With DFT-HSE06, we obtain for In4Ga2AsP3Sb2 (P1) a ΔEf of -0.3 eV atom⁻¹.